We ran harmonic transition-state theory on RPBE//rev-vdW-DF2 on HCOOH* dissociation into HCO* and OH* on Cl-precovered Mo(321) (7.2 Cl/nm²) (1.11 nm² cell) (remark: any barrier to entering the layer is left out) and found that its log10(sr) at 300 °C, with sr the reactive sticking coefficient without blocking by the layer is -11.7.
When the loss of one O atom from adsorbed HCHO to the Ru(0001) surface, leaving CH₂* and O*, at a PF₃ precoverage of 2.9 per nm² (1.02 nm² cell) is calculated with harmonic transition-state theory on RPBE//rev-vdW-DF2 (remark: any barrier to entering the layer is left out), the log10(sr) at 300 °C, with sr the reactive sticking coefficient without blocking by the layer is -7.6.
When the reaction Rh(acac)(cod)* → Rh(cod)* + acac* on Rh(111) precovered with 11.4 Al per nm² (1.57 nm² cell, acac: acetylacetonate, cod: 1,5-cyclooctadiene) is calculated with harmonic transition-state theory on RPBE//rev-vdW-DF2 (remark: the layer has a lower arrangement that the search missed; the search may have missed a lower arrangement of the layer; may be too fast, as any rise to the separated fragments isn't counted), the log10 of the reaction probability per gas-surface collision at 300 °C is 0.0.
When the surface reaction HCHO* → HCO* + H* over Ir(111) at a Me-amd coverage of 2.5 per nm² (1.61 nm² cell, Me-amd: N,N'-dimethylacetamidinate) is calculated with harmonic transition-state theory on rev-vdW-DF2 (remark: this method missed its lab check on clean surfaces' barriers; any barrier to entering the layer is left out), the log10(sr) at 300 °C, with sr the reactive sticking coefficient without blocking by the layer is 0.0.